Task: estimate the r2SCAN+rVV10 result for bis(cyclopentadienyl)dihydridomolybdenum adsorbed on methylated amorphous SiO2 (a model of SiOCH), with 2.8 Si-CH3 and 1.4 OH per nm² (1.45 nm² cell) (remark: one patch of a glass that a learned potential made; the slab may have a lower form).
Answer: shortest distance from the molecule's Mo to the surface's H 2.61 angstrom and net Bader charge on the adsorbed molecule 0.08 e